Simulation summary

Within DFT-HSE06, a complex of magnesium replacing silicon and arsenic replacing silicon (Mg$_\text{Si}$–As$_\text{Si}$) in quartz (SiO$_2$) (P3$_2$21, trigonal) (charge 0, spin 1/2, about C1 symmetry, nucleus: O with 1 Si at 1.61 Å and 1 Mg at 1.90 Å, with the most spin) (remark: HSE06, which gave the structure, may spread the hole too far) is found to have a PAW-sphere p spin population of the atom of 0.470 electrons. Cl on O's site in amorphous In-Ga-Zn oxide (In:Ga:Zn = 2:1:2) (at an O site originally bonded to Zn at 1.98 Å, In at 2.08 Å, In at 2.09 Å, Fermi level at the conduction band minimum, against ½Cl2 and ½O2) was studied in HSE06 (relaxed in HSE06) (remark: a learned potential made the glass; not checked against measurements; one site in one model), where its defect formation energy E^f[X^q] for q = +1 equals 1.25 eV. the gas-phase dissociation c-C4H2F4⁻ → C4HF4⁻ (SMILES FC1(F)[C]=CC1(F)F) + H (parent molecule: 3,3,4,4-tetrafluorocyclobutene) was studied in ωB97M-V//ωB97X-D3(BJ) (remark: not checked against measurements), where its dissociation energy D_0 equals 2.30 eV. Within HSE06 on r²SCAN geometries, an In atom (with a share of the trapped electrons; neighbours O at 2.13, 2.19, 2.20 and 2.31 Å; nearest metal Zn at 2.52 Å; 3.7 Å from the defect) at an O vacancy holding one H (charge -1; as H on metal; the missing O was bonded to 1 In, 2 Ga and 1 Zn; nearest metals Ga at 1.8 Å, In at 2.5 Å, Ga at 2.5 Å, Zn at 2.7 Å and Zn at 2.9 Å) in low-density a-InGaZnO$_4$ model with ρ = 5.53 g·cm⁻³ (remark: such values missed their lab check, which had only other elements; a learned potential made the glass; it may ionize in a larger cell; metals trap two of the electrons, and in HSE06 such forms are almost never as stable as charge +1; includes a lasting rearrangement of the glass) is found to have a ¹¹⁵In quadrupolar coupling constant C_Q of -328 MHz and an asymmetry parameter of the nuclear quadrupole interaction of 0.18. the reaction SiHOC(CH3)(CHC(CH3)(O))* → SiOC(CH3)(CHC(CH3)(O))* + H* on Ni/Si-terminated NiSi(010) (axes b < a < c) was studied in rev-vdW-DF2 (remark: this method missed its lab check), where its activation energy from the adsorbed reactant equals 0.38 eV. the aqueous conversion of [Ta(C6H4O2)2(OH)(H2O)2] (pentagonal bipyramidal, singlet, ligand bound by 4 phenolic O) to [Ta(C6H4O2)2(OH)(H2O)] (octahedral, singlet, ligand bound by 4 phenolic O) (balanced by liquid water; ligand, in any protonation state: catecholate) was studied in PBE0-D3(BJ)/SMD//B3LYP-D4 with no outer waters (remark: not checked against measurements), where its standard Gibbs energy change (ΔG°, 25 °C) equals -8.6 kJ mol⁻¹. Fluorine replacing oxygen (F$_\text{O}$) in zircon-type HfSiO$_4$ was studied in r²SCAN with HSE06 band edges (remark: the host's gap may be too narrow; the carriers probably lie mostly on the host's atoms; this method missed its lab check), where its (+1/-1) charge transition level above the VBM equals 5.41 eV and its (+1/-1) charge transition level below the CBM equals 1.84 eV. Within HSE06 on r²SCAN geometries, an In atom (neighbours O at 2.02, 2.10, 2.11, 2.20 and 2.27 Å; nearest metal Ga at 3.17 Å; 5.28 Å from the defect) at an O vacancy (charge +1; the missing O was bonded to 1 In and 2 Ga; nearest metals Ga at 2.1 Å, Ga at 2.5 Å, In at 2.6 Å, In at 3.3 Å and Ga at 3.3 Å) in amorphous In-Ga-O with In:Ga = 2:1 (remark: not checked against measurements; a learned potential made the glass; it may ionize in a larger cell; this method's Ga and In couplings were 30 to 70% too small in two measured radicals; the isotropic part lacks core polarization; this form is never the stable one in HSE06) is found to have a ¹¹⁵In isotropic hyperfine coupling constant of 229 MHz, a ¹¹⁵In HFCC (smallest-magnitude principal component) of 227 MHz, a ¹¹⁵In HFCC (intermediate-magnitude principal component) of 227 MHz and a ¹¹⁵In hyperfine coupling tensor principal component (largest in magnitude) of 235 MHz. The reaction Ru(acac)2(CO)2 → Ru(acac)2(CO)* + CO (Ru(acac)2(CO)2 = bis(acetylacetonato)dicarbonylruthenium) on β-Si$_3$N$_4$(0001) surface with OH and NH densities of 6.0 and 6.0 nm⁻², respectively (supercell area of 1.50 nm²) was studied in HSE06-D3(BJ)//r²SCAN+rVV10 (remark: r2SCAN+rVV10 missed its lab check on barriers; a lower path may exist; the saddle may be that of another motion; the slab has a lower form), where its activation barrier from the adsorbed state equals 1.90 eV and its apparent activation energy relative to the separated reactants equals 0.95 eV. Arsenic interstitial migration in fluorite CaF$_2$ (path: the lowest for long-range travel within one plane, charge -1) was studied in DFT-r2SCAN (remark: a rival form or path lies close; it may have changed its form; not checked against measurements), where its migration energy E$_m$ at ΔV/V$_0$ = +1.5% (hydrostatic) equals 0.108 eV and its lowest migration barrier over all orientations with uniaxial stress along [110] giving +1% strain equals 0.216 eV. Within rev-vdW-DF2//r²SCAN+rVV10, the etch step (*Si)2SiF2 + HF(g) + NH3(g) → (*Si)SiF3 + *SiH + NH3(g) (HF breaking the Si-Si back bond, with NH3 as the proton's relay; once the site has reacted with 1 HF) on Si(100)-(2×1) surface with every surface dimer terminated by one H per atom (cell area 1.18 nm²) (remark: not checked against measurements) is found to have an E$_{coads}$ of both molecules before reaction (negative if bound) of -0.95 eV, an energy of the separated products relative to the separated reactants of -1.11 eV, a reaction energy before product desorption, relative to the separated reactants of -1.31 eV and an E$_{des}$(product) of 0.21 eV. Within harmonic transition-state theory on RPBE//rev-vdW-DF2, the surface reaction Al(N(CH$_3$)$_2$)2Cl(ads) → Al(N(CH$_3$)$_2$)Cl(ads) + N(CH$_3$)$_2$(ads) on NiAl(110) with mixed Al/Ni termination (remark: close to its periodic image, so may depend on the cell's size) is found to have a 200 °C forward rate constant, log10(k/s⁻¹) of 5.9, a 300 °C forward rate constant, log10(k/s⁻¹) of 7.3, a 400 °C forward rate constant, log10(k/s⁻¹) of 8.3, a base-10 logarithm of the per-site reverse rate constant in s⁻¹ at 300 °C and unit coverages of 10.5 and a common logarithm of the reaction probability per molecule striking the surface from the gas at 300 °C of -4.0.